First-principles data

Al1 Sb1 (on the lattice of GaSb) was studied in PET-OMat-S (machine-learned potential), where its K0 equals 51 GPa. Experiment gives unstrained Al1 Sb1 (F-43m) a bulk modulus of 59.4 GPa (300 K). Within LDA, trigonal Ge1 S1 Se1 (P3m1) is found to have a K0 of 40 GPa. Within revPBE, hexagonal Li1 Zn2 (P6/mmm) is found to have a K0 of 50 GPa. Within PBE, In2AlAs3 (I-4m2) is found to have a K0 of 54 GPa.